First-principles data

An ordered monolayer of C6H6O (R-OH → RO* + H*, R = phenyl, H* on a surface anion) on unmodified ZrO2(001) in the monoclinic phase was studied in optB88-vdW on rev-vdW-DF2 geometries (remark: not checked against measurements; the surface may rebuild to a lower form; a small difference, which magnifies errors), where its grafting energy per additional molecule between grafting densities of 2.48 and 3.73 nm⁻² (negative = favourable) equals -2.2 eV.

Within r²SCAN+rVV10 on rev-vdW-DF2 geometries, an ordered monolayer of the thiol C10H5F17S (R-SH → RS* + H*, R = 1H,1H,2H,2H-perfluorodecyl, H* on a surface anion) on bare GaN(10-10) (remark: not checked against measurements; a small difference, which magnifies errors) is found to have a grafting energy per additional molecule between grafting densities of 2.03 and 2.43 nm⁻² (negative = favourable) of -3.2 eV and a grafting energy per additional molecule between grafting densities of 2.43 and 3.04 nm⁻² (negative = favourable) of -3.6 eV.

An ordered monolayer of the carboxylic acid C9H18O2 (R-COOH → RCOO* + ½ H2, R = octyl) on pristine Cu(110) was studied in rev-vdW-DF2 (remark: not checked against measurements; a thicker slab binds a little more weakly; a small difference, which magnifies errors), where its grafting energy per additional molecule between grafting densities of 3.72 and 4.46 nm⁻² (negative = favourable) equals -1.8 eV and its grafting energy per additional molecule between grafting densities of 4.46 and 5.58 nm⁻² (negative = favourable) equals -1.5 eV.

Within BEEF-vdW on rev-vdW-DF2 geometries, an ordered monolayer of the thiol C6H6S (R-SH → RS* + H*, R = phenyl, H* on a surface anion) on uncovered (110) surface of GeO2 with the rutile structure (remark: not checked against measurements; sensitive to the slab's thickness; a small difference, which magnifies errors) is found to have a grafting energy per additional molecule between grafting densities of 2.80 and 3.74 nm⁻² (negative = favourable) of 0.6 eV.

An ordered monolayer of the alcohol C18H38O (R-OH → RO* + ½ H2, R = octadecyl) on bare TiN(100) was studied in r²SCAN+rVV10 on rev-vdW-DF2 geometries (remark: not checked against measurements; a small difference, which magnifies errors), where its grafting energy per additional molecule between grafting densities of 3.20 and 3.74 nm⁻² (negative = favourable) equals -3.4 eV and its grafting energy per additional molecule between grafting densities of 3.74 and 4.48 nm⁻² (negative = favourable) equals -2.9 eV.

Within BEEF-vdW on rev-vdW-DF2 geometries, an ordered monolayer of the thiol C18H38S (R-SH → RS* + ½ H2, R = octadecyl) on pristine Re(0001) (remark: not checked against measurements; a small difference, which magnifies errors) is found to have a grafting energy per additional molecule between grafting densities of 3.81 and 4.36 nm⁻² (negative = favourable) of -1.7 eV and a grafting energy per additional molecule between grafting densities of 4.36 and 5.08 nm⁻² (negative = favourable) of -1.0 eV.

An ordered monolayer of the phosphonic acid C6H7O3P (R-PO(OH)2 → RPO3H* + ½ H2, R = phenyl) on adsorbate-free θ-phase TaN(0001) with Ta as the top layer was studied in rev-vdW-DF2 (remark: not checked against measurements; the uncoated surface has a lower, rebuilt form; a small difference, which magnifies errors; at one density or more, not every molecule is bonded to the surface; at one density or more, a ring has leant over, and binds through its carbons; at one density or more, a proton has passed between the heads, so the equation gives their average form; at one density or more, a packing that reacted further is lower, so the layer may not last), where its grafting energy per additional molecule between grafting densities of 3.36 and 3.84 nm⁻² (negative = favourable) equals -7.4 eV.

Within r²SCAN+rVV10 on rev-vdW-DF2 geometries, an ordered monolayer of the alcohol C10H5F17O (R-OH → RO* + H*, R = 1H,1H,2H,2H-perfluorodecyl, H* on a surface anion) on unmodified HfO2(001) in the monoclinic phase (remark: not checked against measurements; the surface may rebuild to a lower form; a small difference, which magnifies errors; at one density or more, the reference surface relaxed to a lower form) is found to have a grafting energy per additional molecule between grafting densities of 1.90 and 2.53 nm⁻² (negative = favourable) of -3.3 eV.

An ordered monolayer of the carboxylic acid C5H10O2 (R-COOH → RCOO* + ½ H2, R = butyl) on pristine Pt(111) was studied in BEEF-vdW on rev-vdW-DF2 geometries (remark: not checked against measurements; a small difference, which magnifies errors), where its grafting energy per additional molecule between grafting densities of 3.75 and 4.28 nm⁻² (negative = favourable) equals -1.1 eV and its grafting energy per additional molecule between grafting densities of 4.28 and 5.00 nm⁻² (negative = favourable) equals 0.2 eV.

An ordered monolayer of the phosphonic acid C8H19O3P (R-PO(OH)2 → RPO3H* + H*, R = octyl, H* on a surface anion) on bare tetragonal SrTiO3(001), SrO-ended was studied in rev-vdW-DF2 (remark: not checked against measurements; a small difference, which magnifies errors), where its grafting energy per additional molecule between grafting densities of 3.30 and 4.95 nm⁻² (negative = favourable) equals -2.9 eV.

Within BEEF-vdW on rev-vdW-DF2 geometries, an ordered monolayer of the phosphonic acid C10H6F17O3P (R-PO(OH)2 → RPO3* + H2, R = 1H,1H,2H,2H-perfluorodecyl) on bare Al(111) (remark: not checked against measurements; a thicker slab binds a little more weakly; a small difference, which magnifies errors) is found to have a grafting energy per additional molecule between grafting densities of 2.42 and 2.90 nm⁻² (negative = favourable) of -4.0 eV and a grafting energy per additional molecule between grafting densities of 2.90 and 3.63 nm⁻² (negative = favourable) of -3.5 eV.

An ordered monolayer of the amine C4H11N (R-NH2 → RNH2*, R = butyl) on adsorbate-free β-phase Ga2O3(010) was studied in optB88-vdW on rev-vdW-DF2 geometries (remark: not checked against measurements; the uncoated surface has a lower, rebuilt form; a small difference, which magnifies errors; at one density or more, includes a rearrangement of the surface), where its grafting energy per additional molecule between grafting densities of 1.46 and 2.91 nm⁻² (negative = favourable) equals -2.0 eV and its grafting energy per additional molecule between grafting densities of 2.91 and 4.37 nm⁻² (negative = favourable) equals -1.7 eV.

An ordered monolayer of the amine C8H19N (R-NH2 → RNH2*, R = octyl) on bare La2O3(0001) in its hexagonal polymorph was studied in BEEF-vdW on rev-vdW-DF2 geometries (remark: not checked against measurements; a small difference, which magnifies errors), where its grafting energy per additional molecule between grafting densities of 2.99 and 3.74 nm⁻² (negative = favourable) equals -0.6 eV and its grafting energy per additional molecule between grafting densities of 3.74 and 4.99 nm⁻² (negative = favourable) equals 1.2 eV.

Within optB88-vdW on rev-vdW-DF2 geometries, an ordered monolayer of the phosphonic acid C11H26NO3P (R-PO(OH)2 → RPO3H* + ½ H2, R = 11-aminoundecyl) on clean NiAl(110) surface (remark: not checked against measurements; a small difference, which magnifies errors) is found to have a grafting energy per additional molecule between grafting densities of 3.46 and 4.33 nm⁻² (negative = favourable) of -4.5 eV.

Within rev-vdW-DF2, an ordered monolayer of the phosphonic acid C12H11O3P (R-PO(OH)2 → RPO3H* + H*, R = biphenyl-4-yl, H* on a surface anion) on uncovered (110) surface of TiO2 with the rutile structure (remark: not checked against measurements; sensitive to the slab's thickness; a small difference, which magnifies errors; at one density or more, not every molecule is bonded to the surface; at one density or more, protons moved, so the layer isn't quite the equation's product) is found to have a grafting energy per additional molecule between grafting densities of 3.49 and 5.23 nm⁻² (negative = favourable) of -1.0 eV.

Within optB88-vdW on rev-vdW-DF2 geometries, an ordered monolayer of the phosphonic acid C12H27O3P (R-PO(OH)2 → RPO3H* + ½ H2, R = dodecyl) on clean TiC(100) surface (remark: not checked against measurements; a small difference, which magnifies errors) is found to have a grafting energy per additional molecule between grafting densities of 3.06 and 3.57 nm⁻² (negative = favourable) of -4.3 eV and a grafting energy per additional molecule between grafting densities of 3.57 and 4.29 nm⁻² (negative = favourable) of -3.3 eV.

An ordered monolayer of the carboxylic acid C7H6O2 (R-COOH → RCOO* + ½ H2, R = phenyl) on pristine Pd(111) was studied in rev-vdW-DF2 (remark: not checked against measurements; r2SCAN+rVV10's magnetism here may be an artefact; a small difference, which magnifies errors), where its grafting energy per additional molecule between grafting densities of 3.81 and 4.36 nm⁻² (negative = favourable) equals -0.6 eV.

Within BEEF-vdW on rev-vdW-DF2 geometries, an ordered monolayer of the thiol C6HF5S (R-SH → RS* + ½ H2, R = pentafluorophenyl) on bare Ni(111) (remark: not checked against measurements; a small difference, which magnifies errors) is found to have a grafting energy per additional molecule between grafting densities of 3.21 and 3.85 nm⁻² (negative = favourable) of -1.7 eV.

An ordered monolayer of the phosphonic acid C18H39O3P (R-PO(OH)2 → RPO3H* + ½ H2, R = octadecyl) on pristine Ta(110) was studied in rev-vdW-DF2 (remark: not checked against measurements; a small difference, which magnifies errors), where its grafting energy per additional molecule between grafting densities of 4.35 and 5.21 nm⁻² (negative = favourable) equals -4.4 eV.

Within BEEF-vdW on rev-vdW-DF2 geometries, an ordered monolayer of the thiol C4H10S (R-SH → RS* + H*, R = butyl, H* on a surface anion) on bare MgO(100) (remark: not checked against measurements; a small difference, which magnifies errors; at one density or more, protons moved, so the layer isn't quite the equation's product) is found to have a grafting energy per additional molecule between grafting densities of 3.25 and 3.79 nm⁻² (negative = favourable) of -1.0 eV and a grafting energy per additional molecule between grafting densities of 3.79 and 4.55 nm⁻² (negative = favourable) of -0.6 eV.

An ordered monolayer of the alkyne C20H38 (R-C≡CH → RCC* + ½ H2, R = octadecyl) on bare Ir(111) was studied in optB88-vdW on rev-vdW-DF2 geometries (remark: not checked against measurements; a thicker slab probably binds a little more strongly; a small difference, which magnifies errors), where its grafting energy per additional molecule between grafting densities of 3.93 and 4.49 nm⁻² (negative = favourable) equals -2.6 eV and its grafting energy per additional molecule between grafting densities of 4.49 and 5.24 nm⁻² (negative = favourable) equals -1.8 eV.

Within BEEF-vdW on rev-vdW-DF2 geometries, an ordered monolayer of the sulfonic acid C6H6O3S (R-SO3H → RSO3* + ½ H2, R = phenyl) on pristine Rh(111) (remark: not checked against measurements; a small difference, which magnifies errors) is found to have a grafting energy per additional molecule between grafting densities of 3.22 and 4.02 nm⁻² (negative = favourable) of -1.7 eV and a grafting energy per additional molecule between grafting densities of 4.02 and 4.60 nm⁻² (negative = favourable) of 0.8 eV.

An ordered monolayer of the phosphonic acid C6H7O3P (R-PO(OH)2 → RPO3H* + H*, R = phenyl, H* on a surface anion) on clean AlN(10-10) surface was studied in r²SCAN+rVV10 on rev-vdW-DF2 geometries (remark: not checked against measurements; a small difference, which magnifies errors; at one density or more, protons moved, so the layer isn't quite the equation's product), where its grafting energy per additional molecule between grafting densities of 2.59 and 3.24 nm⁻² (negative = favourable) equals -7.8 eV.

Within rev-vdW-DF2, an ordered monolayer of the amine C12H27N (R-NH2 → RNH2*, R = dodecyl) on clean RuAl(110) surface (remark: not checked against measurements; r2SCAN+rVV10's magnetism here may be an artefact; a small difference, which magnifies errors) is found to have a grafting energy per additional molecule between grafting densities of 3.19 and 3.99 nm⁻² (negative = favourable) of -1.7 eV and a grafting energy per additional molecule between grafting densities of 3.99 and 5.32 nm⁻² (negative = favourable) of -1.4 eV.

Within r²SCAN+rVV10 on rev-vdW-DF2 geometries, an ordered monolayer of the aminosilane C16H21NSi (O-H* + R-SiMe2(NMe2) → O-SiMe2R* + HNMe2, R = biphenyl-4-yl) on 4H-SiC(0001) surface with 1 ML OH (one per outermost Si atom) (remark: not checked against measurements; on the hexagonally stacked one of this polytype's two terraces; a small difference, which magnifies errors) is found to have a grafting energy per additional molecule between grafting densities of 2.44 and 3.05 nm⁻² (negative = favourable) of -0.3 eV.

Within BEEF-vdW on rev-vdW-DF2 geometries, an ordered monolayer of the alcohol C10H5F17O (R-OH → RO* + ½ H2, R = 1H,1H,2H,2H-perfluorodecyl) on pristine Co(0001) (remark: not checked against measurements; a small difference, which magnifies errors) is found to have a grafting energy per additional molecule between grafting densities of 2.72 and 3.17 nm⁻² (negative = favourable) of -1.1 eV and a grafting energy per additional molecule between grafting densities of 3.17 and 3.81 nm⁻² (negative = favourable) of -1.5 eV.

Within BEEF-vdW on rev-vdW-DF2 geometries, an ordered monolayer of the thiol C8H18S (R-SH → RS* + ½ H2, R = octyl) on clean ZrN(100) surface (remark: not checked against measurements; a small difference, which magnifies errors) is found to have a grafting energy per additional molecule between grafting densities of 3.18 and 3.82 nm⁻² (negative = favourable) of -2.1 eV and a grafting energy per additional molecule between grafting densities of 3.82 and 4.77 nm⁻² (negative = favourable) of -2.2 eV.